Simulation summary

When the reaction Al(hfac)(CH3)2* → Al(CH3)2* + hfac* on Ru(0001) (hfac: hexafluoroacetylacetonate) is calculated with harmonic transition-state theory on RPBE//rev-vdW-DF2 (remark: only an estimate, as no saddle converged; further bonds break past the saddle), the common logarithm of the rate constant of the back reaction in s⁻¹ per site, at 300 °C and unit coverages is 9.3 and the log10 of the fraction of gas-phase collisions with the surface that lead to reaction at 300 °C is -15.5.
We ran harmonic transition-state theory on rev-vdW-DF2 on the reaction star-C4* → CCC* + C* on Co/Si-terminated CoSi(100) (star-C4: three bare carbon atoms around a fourth) (remark: this method missed its lab check on barriers; the surface itself rearranges) and found that its common logarithm of the rate constant of the back reaction in s⁻¹ per site, at 300 °C and unit coverages is 1.6.
When the dissociation of adsorbed SiBrCH₃ into adsorbed CH₃ and SiBr on the Si-terminated C54 TiSi₂(111) surface is calculated with harmonic transition-state theory on rev-vdW-DF2 (remark: this method missed its lab check on barriers; a lower minimum than the products' lies just after the saddle), the common logarithm of the rate constant of the back reaction in s⁻¹ per site, at 300 °C and unit coverages is 4.8.
We ran harmonic transition-state theory on RPBE//rev-vdW-DF2 on the reaction Al(C2H5)3* → Al(C2H5)2* + C2H5* on Al/Ni-terminated NiAl(110) and found that its common logarithm of the rate constant of the back reaction in s⁻¹ per site, at 300 °C and unit coverages is 6.8 and its log10 of the fraction of gas-phase collisions with the surface that lead to reaction at 300 °C is -9.3.
When the decomposition of surface-bound SiH₃I to surface-bound SiH₃ and iodine adatom on Mo(321) is calculated with harmonic transition-state theory on RPBE//rev-vdW-DF2 (remark: it probably has a faster way to split; no saddle, as the path falls straight to the products; a reactant or product has no intact minimum), the common logarithm of the rate constant of the back reaction in s⁻¹ per site, at 300 °C and unit coverages is -6.3.
When the decomposition of surface-bound Al(CH₃)I₂ to surface-bound Al(CH₃)I and iodine adatom on Cu(111) is calculated with harmonic transition-state theory on optB88-vdW//rev-vdW-DF2 (remark: the same calculation in rev-vdW-DF2 missed its lab check on barriers; a bond is so stretched that an adsorbate may be little more than its pieces), the common logarithm of the rate constant of the back reaction in s⁻¹ per site, at 300 °C and unit coverages is 12.1.
We ran harmonic transition-state theory on RPBE//rev-vdW-DF2 on the reaction TaCl4* → TaCl3* + Cl* on Si-terminated TaSi2(10-12) (remark: the surface itself rearranges) and found that its common logarithm of the rate constant of the back reaction in s⁻¹ per site, at 300 °C and unit coverages is 6.2.
When the reaction Ti(N(CH3)2)3(Cp)* → Ti(CH3NCH2)(N(CH3)2)2(Cp)* + H* on Al-terminated Al3Ti(110) is calculated with harmonic transition-state theory on RPBE//rev-vdW-DF2, the common logarithm of the rate constant of the back reaction in s⁻¹ per site, at 300 °C and unit coverages is 8.7 and the log10 of the fraction of gas-phase collisions with the surface that lead to reaction at 300 °C is -27.1.